PET-OMat, by classical dynamics run on Al20Ga6Na2NiO41 [C2/m], temperature: 1600 finished: mean linear thermal expansion from 300 K to 1600 K in dynamics under a universal potential = 10.8 10⁻⁶/K
PET-MAD, by classical dynamics run on Al2NbTi [I4/mmm], temperature: 1600 finished: mean linear thermal expansion from 300 K to 1600 K in dynamics under a universal potential = 10.6 10⁻⁶/K
PET-MAD, by classical dynamics run on Ni12Si3Ta [Im-3m], temperature: 1600 finished: mean linear thermal expansion from 300 K to 1600 K in dynamics under a universal potential = 15.5 10⁻⁶/K
PET-MAD, by classical dynamics run on LaMo2N9W4 [Amm2], temperature: 1600 finished: mean linear thermal expansion from 300 K to 1600 K in dynamics under a universal potential = 6.6 10⁻⁶/K